DFT results

[derived from HSE06, and from the study of doping limits (r2SCAN+rVV10, against HSE06's band edges)] tetragonal Sr2ZnN2 (I4/mmm): span between the two doping limits = 2.04 eV
[derived from HSE06, and from the study of doping limits (r2SCAN+rVV10, against HSE06's band edges)] Mg3HgTe4 (P-43m): span between the two doping limits = 1.60 eV
[derived from HSE06, and from the study of doping limits (r2SCAN+rVV10, against HSE06's band edges)] tetragonal CuMg2GaS4 (I-42m): span between the two doping limits = 1.31 eV
[derived from HSE06, and from the study of doping limits (r2SCAN+rVV10, against HSE06's band edges)] tetragonal Ag2CdGeTe4 (I-4): span between the two doping limits = 0.37 eV
[derived from HSE06, and from the study of doping limits (r2SCAN+rVV10, against HSE06's band edges)] trigonal Sn2Sb2Te5 (P-3m1): span between the two doping limits = 0.22 eV
[derived from HSE06, and from the study of doping limits (r2SCAN, against HSE06's band edges)] monoclinic Zn2Ge2AsP3 (C2): span between the two doping limits = 1.52 eV
[derived from HSE06, and from the study of doping limits (r2SCAN, against HSE06's band edges)] tetragonal CuCd2AlTe4 (I-42m): span between the two doping limits = 0.67 eV
[derived from HSE06, and from the study of doping limits (r2SCAN, against HSE06's band edges)] ZnBeSi2N4 (Pc): span between the two doping limits = 2.33 eV
[derived from HSE06, and from the study of doping limits (r2SCAN, against HSE06's band edges)] hexagonal magnesium boronitride: span between the two doping limits = 2.85 eV
[derived from HSE06, and from the study of doping limits (r2SCAN, against HSE06's band edges)] monoclinic LiBaB3S6 (Cc): span between the two doping limits = 1.50 eV
[derived from HSE06, and from the study of doping limits (r2SCAN, against HSE06's band edges)] monoclinic Au3SnP7 (P21/m): span between the two doping limits = 1.49 eV
[derived from HSE06, and from the study of doping limits (r2SCAN+rVV10, against HSE06's band edges)] monoclinic Cu2CdSnTe3S (Cm): span between the two doping limits = 0.48 eV